Zn2TaN3 (Cmc21) by the Bethe-Salpeter equation for an X-ray absorption spectrum (on r2SCAN's bands) (remark: at one of N's 2 sites) => Bethe–Salpeter N 1s photoabsorption cross section at the lowest-energy peak 1.98 Mb
tetragonal samarium vanadate (I41/amd, no. 141) by r2SCAN meta-GGA => formation energy per atom -3.28 eV atom⁻¹
monoclinic Li2S3Sn (Cc, no. 9) by r2SCAN meta-GGA => net magnetization 0.00 Bohr magnetons per atom
orthorhombic S4Sc3 (Cmmm, no. 65) by r2SCAN meta-GGA => average volume per atom 19.9 Å³ per atom
tetragonal BeP4Si2Zn (I-4, no. 82) by r2SCAN's bands fitted to HSE06's (with spin-orbit coupling) => energy gap E_g of the band structure used, at the HSE06+SOC level 1.95 eV
trigonal Al2Cu4Ti3 (P-3m1, no. 164) by r2SCAN meta-GGA => crystallographic density D_x 5.99 g/cm³, E_hull (compound itself excluded from the hull) 27 meV/atom, E_coh 4.38 eV atom⁻¹, D(E_F) 0.32 per eV per atom
chalcopyrite CuAlSe2 (I-42d) by r2SCAN meta-GGA => largest principal value of the r2SCAN BTE lattice thermal conductivity tensor at 300 K 6.00 W/(m·K)
Fe4AlGe (P3m1) by r2SCAN meta-GGA => formation energy per atom -0.05 eV atom⁻¹
cubic AlAs4In3 (P-43m, no. 215) by r2SCAN+rVV10 => theoretical E_g 0.74 eV
monoclinic Ca2NbNdO6 (Pc, no. 7) by HSE06 hybrid DFT (remark: 4f levels left out) => theoretical E_g 5.26 eV
Cd3Se2S (Cmc21) by strained cells' levels (r2SCAN, without spin-orbit coupling) => electron DP constant 4.2 eV
trigonal GaInN2 (P3m1, no. 156) by r2SCAN meta-GGA => largest principal value of the r2SCAN BTE lattice thermal conductivity tensor at 300 K 83.15 W/(m·K)
trigonal In2S9Sb4(0001) (P-3c1, no. 165) by r2SCAN+rVV10 => surface energy σ 0.22 J m-2
tetragonal GaNaS4Sn (I-4, no. 82) by HSE06 hybrid DFT => net magnetization 0.00 Bohr magnetons per atom
hexagonal GaO3Y (P63cm, no. 185) by r2SCAN meta-GGA => G 80 GPa, Young's modulus (Y) 208 GPa
AlCrMgO4 spinel (Imma, no. 74) by r2SCAN meta-GGA => formation energy per atom -2.94 eV atom⁻¹
monoclinic N3Sr2Ta (C2/c, no. 15) by HSE06 hybrid DFT => formation energy per atom -1.18 eV atom⁻¹
MoNiB2 (Pnma) by r2SCAN, from the optical spectrum => Drude plasma frequency 2.77 eV
trigonal GaGeO3 (P-31m, no. 162) by r2SCANh => electronic dielectric constant 3.48, lowest optical phonon frequency ω_opt(Γ) 180 1/cm, highest Γ-point phonon frequency including LO–TO splitting 771 1/cm
tetragonal NaRbTe (P4/nmm, no. 129) by HSE06+D3 => net magnetization 0.00 Bohr magnetons per atom
hexagonal GeN2Zr3 (P63/mmc, no. 194) by r2SCAN meta-GGA => G 102 GPa, Young's modulus (Y) 260 GPa
SrAg2Bi2 (P4/nmm), (001) surface by r2SCAN meta-GGA => surface energy σ 0.50 J m-2
orthorhombic AlInN2 (Pna21, no. 33), start: r²SCAN by G0W0@r2SCAN => minimum direct band gap E_g (G0W0 on r2SCAN) 3.11 eV, minimum direct gap minus fundamental gap from G0W0 on top of r2SCAN 0.00 eV; vs experimental value: Al0.5In0.5N (alloy, wurtzite, P63mc): optical gap 2.56 eV (film, sputtered on sapphire, degenerate n-type 10^20-10^21 cm-3, Burstein-Moss shifted)
In3AsP2 (Cc) by at 0 K, r2SCAN+rVV10 => largest component of the clamped Pockels tensor 3.15 pm/V, clamped n³r along the optimal direction 106.9 pm/V, highest ratio of constant-strain n³r to relative permittivity along the field 7.97 pm/V
Y6IrCd5 (Immm) by r2SCAN meta-GGA => bulk modulus B 69 GPa
orthorhombic Ge2Sb2Zr5 (Cmcm, no. 63) by r2SCAN+rVV10 => average volume per atom 20.3 Å³ per atom
smithsonite (zinc carbonate) (R-3c, no. 167) by the Bethe-Salpeter equation for an X-ray absorption spectrum (on r2SCAN's bands) => Bethe–Salpeter C 1s photoabsorption cross section at the lowest-energy peak 8.80 Mb
tetragonal BaBi2Cd (I4/mmm, no. 139) by r2SCAN meta-GGA => G 21 GPa, Young's modulus (Y) 52 GPa
tetragonal BeP2Si (I-42d, no. 122) by r2SCAN+rVV10 => formation energy per atom -0.45 eV atom⁻¹
InSnBi (I41md) by DFT (PBEsol) => crystallographic density D_x 6.58 g/cm³, E_hull (compound itself excluded from the hull) 106 meV/atom, D(E_F) 0.19 per eV per atom
orthorhombic Bi2TeY3 (Immm, no. 71) by r2SCAN meta-GGA => bulk modulus B 61 GPa
orthorhombic Cd2Se3Zn (Imm2, no. 44) by r2SCAN meta-GGA => crystallographic density D_x 5.48 g/cm³, E_hull (compound itself excluded from the hull) 8 meV/atom, E_coh 2.65 eV atom⁻¹